DFT results

Hf$_{2}$PtNiSn$_{2}$ (R3m) (biaxially strained by +1.5% in the (0001) plane) was studied in DFT-PBEsol, where its lattice strain Δd/d$_{0}$ of the (0001) planes equals -1.069 %. LiNaClBr (R3m) (biaxially strained by -3% in the (0001) plane) was studied in DFT-PBE, where its lattice strain Δd/d$_{0}$ of the (0001) planes equals 1.868 %. Within DFT-PBEsol, wurtzite CdTe (P63mc) (+1% biaxial strain in the (0001) plane) is found to have a lattice strain Δd/d$_{0}$ of the (0001) planes of -0.760 %. TaW$_{4}$CN$_{4}$ (P$\bar{6}$m2) (biaxially strained by +2% in the (0001) plane) was studied in DFT-PBE, where its lattice strain Δd/d$_{0}$ of the (0001) planes equals -1.228 %. CdZnSSe (P3m1) (biaxially strained by +1.5% in the (0001) plane) was studied in DFT-r2SCAN, where its lattice strain Δd/d$_{0}$ of the (0001) planes equals -1.106 %. Within DFT-r2SCAN, Ba$_{2}$STe (R$\bar{3}$m) (biaxially strained by -0.75% in the (0001) plane) is found to have a lattice strain Δd/d$_{0}$ of the (0001) planes of 0.698 %. Within DFT-PBE, Au$_{3}$Bi$_{3}$In$_{2}$Sn (P3m1) (biaxially strained by +2% in the (0001) plane) is found to have a lattice strain Δd/d$_{0}$ of the (0001) planes of -2.560 %. Within DFT-PBEsol, hexagonal La$_{2}$O$_{3}$ (P$\bar{3}$m1) (biaxially strained by -2% in the (0001) plane) is found to have a lattice strain Δd/d$_{0}$ of the (0001) planes of 2.566 %. Within DFT-PBEsol, CuNi$_{3}$In$_{2}$ (P$\bar{6}$m2) (biaxially strained by -0.5% in the (0001) plane) (remark: doubtful) is found to have a lattice strain Δd/d$_{0}$ of the (0001) planes of 0.420 %. CdZnSn$_{2}$O$_{6}$ (R3) (biaxially strained by -1% in the (0001) plane) was studied in DFT-PBE, where its lattice strain Δd/d$_{0}$ of the (0001) planes equals 0.927 %. GaAlO$_{3}$ (R3m) (biaxially strained by +1% in the (0001) plane) was studied in DFT-PBEsol, where its lattice strain Δd/d$_{0}$ of the (0001) planes equals -0.588 %. Ti$_{3}$Al$_{3}$C$_{5}$ (P6$_{3}$/mmc) (biaxially strained by +1% in the (0001) plane) was studied in DFT-r2SCAN, where its lattice strain Δd/d$_{0}$ of the (0001) planes equals -0.492 %. NbPBr (P-6m2) (+0.75% biaxial strain in the (0001) plane) was studied in PBE+D3(BJ), where its lattice strain Δd/d$_{0}$ of the (0001) planes equals -0.496 %. Ti$_{3}$Pt$_{3}$Ge$_{2}$Si (P3m1) (biaxially strained by -1% in the (0001) plane) was studied in DFT-PBE, where its lattice strain Δd/d$_{0}$ of the (0001) planes equals 0.771 %. BiTaSe$_{4}$ (P$\bar{6}$m2) (biaxially strained by +3% in the (0001) plane) was studied in PBE+D3(BJ), where its lattice strain Δd/d$_{0}$ of the (0001) planes equals -2.693 %. Within PBE+D3(BJ), Mo$_{2}$SSe$_{2}$Te (P3m1) (biaxially strained by +0.75% in the (0001) plane) is found to have a lattice strain Δd/d$_{0}$ of the (0001) planes of -0.257 %. Within DFT-PBEsol, Bi$_{3}$Sb$_{5}$ (R3m) (biaxially strained by +1.5% in the (0001) plane) is found to have a lattice strain Δd/d$_{0}$ of the (0001) planes of -1.569 %. Within DFT-PBE, In$_{2}$GaAlO$_{6}$ (P$\bar{6}$m2) (biaxially strained by +1% in the (0001) plane) is found to have a lattice strain Δd/d$_{0}$ of the (0001) planes of -0.903 %. Ca$_{3}$Ag$_{3}$SbPAs (P$\bar{6}$) (biaxially strained by +1% in the (0001) plane) was studied in DFT-PBEsol, where its lattice strain Δd/d$_{0}$ of the (0001) planes equals -0.781 %. Ti3TaCo12 (R-3m) (+2.4% biaxial strain in the (0001) plane) was studied in DFT (LDA), where its lattice strain Δd/d$_{0}$ of the (0001) planes equals -1.333 %. delta-MoN (P63mc) (-2% biaxial strain in the (0001) plane) was studied in DFT (LDA), where its lattice strain Δd/d$_{0}$ of the (0001) planes equals 1.292 %. 1T-TiSe2 (P-3m1) (-1.2% biaxial strain in the (0001) plane) was studied in PBE+D3(BJ), where its lattice strain Δd/d$_{0}$ of the (0001) planes equals 0.645 %. Pb$_{2}$Ge$_{5}$Si$_{5}$ (P3m1) (biaxially strained by +0.8% in the (0001) plane) was studied in DFT-r2SCAN, where its lattice strain Δd/d$_{0}$ of the (0001) planes equals -0.344 %. Within DFT-PBEsol, Na$_{2}$PdC$_{2}$ (P$\bar{3}$m1) (biaxially strained by +1.2% in the (0001) plane) is found to have a lattice strain Δd/d$_{0}$ of the (0001) planes of -0.103 %.